BEEF-vdW on rev-vdW-DF2 geometries gives an ordered monolayer of the thiol C11H22S (R-SH → RS* + H*, R = undec-10-enyl, H* on a surface anion) on bare GaN(10-10) (4.06 molecules per nm², 2 per cell) (remark: this kind of calculation missed its lab check; such changes were mostly too negative) a ΔΦ (vacuum level shift, no band bending) of -0.52 eV.
r2SCAN+rVV10 on rev-vdW-DF2 geometries predicts that an ordered monolayer of the thiol C18H38S (R-SH → RS* + ½ H2, R = octadecyl) on bare Cu(110) surface (5.58 molecules per nm², 1 per cell) (remark: this kind of calculation missed its lab check; without the metal adatoms that real thiolates bind; such changes were mostly too negative; a thicker slab binds a little more weakly) has a coating-induced work function change of -0.94 eV.
BEEF-vdW on rev-vdW-DF2 geometries predicts that an ordered monolayer of the sulfonic acid C18H38O3S (R-SO3H → RSO3* + ½ H2, R = octadecyl) on pristine (100) face of TiN (4.48 molecules per nm², 2 per cell) (remark: this kind of calculation missed its lab check; such changes were mostly too negative) has a coating-induced work function change of 0.86 eV.
rev-vdW-DF2 gives an ordered monolayer of the amine C12H27N (R-NH2 → RNH2*, R = dodecyl) on bare Ru(10-10) (4.36 molecules per nm², 1 per cell) (remark: this kind of calculation missed its lab check; such changes were mostly too negative) a coating-induced work function change of -2.87 eV.
optB88-vdW on rev-vdW-DF2 geometries gives an ordered monolayer of the alkyne C8H6 (R-C≡CH → RCC* + ½ H2, R = phenyl) on bare Ag(111) (3.97 molecules per nm², 2 per cell) (remark: this kind of calculation missed its lab check; such changes were mostly too negative; noisy by about 0.05 eV) a coating-induced work function change of -1.17 eV.
BEEF-vdW on rev-vdW-DF2 geometries predicts that an ordered monolayer of the amine C12H27N (R-NH2 → RNH2*, R = dodecyl) on bare Ta(110) (3.72 molecules per nm², 2 per cell) (remark: this kind of calculation missed its lab check; such changes were mostly too negative) has a coating-induced work function change of -2.56 eV.
r2SCAN+rVV10 on rev-vdW-DF2 geometries predicts that an ordered monolayer of the aminosilane C8H21NSi (O-H* + R-SiMe2(NMe2) → O-SiMe2R* + HNMe2, R = butyl) on Si(111), with one OH on each top Si atom (3.13 molecules per nm², 2 per cell) (remark: this kind of calculation missed its lab check; such changes were mostly too negative) has a ΔΦ (vacuum level shift, no band bending) of -0.36 eV.
optB88-vdW on rev-vdW-DF2 geometries predicts that an ordered monolayer of the carboxylic acid C12H25NO2 (R-COOH → RCOO* + ½ H2, R = 11-aminoundecyl) on bare Pt(111) surface (3.75 molecules per nm², 1 per cell) (remark: this kind of calculation missed its lab check; such changes were mostly too negative; noisy by about 0.05 eV) has a coating-induced work function change of -2.81 eV.
rev-vdW-DF2 predicts that an ordered monolayer of the thiol C8H18S (R-SH → RS* + ½ H2, R = octyl) on bare Pd(111) (3.81 molecules per nm², 1 per cell) (remark: this kind of calculation missed its lab check; r2SCAN+rVV10's magnetism here may be an artefact; such changes were mostly too negative) has a coating-induced work function change of -1.61 eV.
optB88-vdW on rev-vdW-DF2 geometries gives an ordered monolayer of the aminosilane C12H29NSi (O-H* + R-SiMe2(NMe2) → O-SiMe2R* + HNMe2, R = octyl) on 4H-SiC(0001), with one OH on each top Si atom (2.44 molecules per nm², 1 per cell) (remark: this kind of calculation missed its lab check; on the hexagonally stacked one of this polytype's two terraces; such changes were mostly too negative; the uncoated slab has two close forms, which differ in work function) a ΔΦ (vacuum level shift, no band bending) of -0.18 eV.
optB88-vdW on rev-vdW-DF2 geometries predicts that an ordered monolayer of the thiol C6HF5S (R-SH → RS* + ½ H2, R = pentafluorophenyl) on bare W(110) surface (2.83 molecules per nm², 1 per cell) (remark: this kind of calculation missed its lab check; such changes were mostly too negative; noisy by about 0.05 eV; a packing with broken molecules is lower, so the layer may not last) has a coating-induced work function change of -0.06 eV.
r2SCAN+rVV10 on rev-vdW-DF2 geometries predicts that an ordered monolayer of the amine C4H11N (R-NH2 → RNH2*, R = butyl) on bare Al(111) (4.84 molecules per nm², 1 per cell) (remark: this kind of calculation missed its lab check; such changes were mostly too negative; a thicker slab binds a little more weakly) has a coating-induced work function change of -2.89 eV.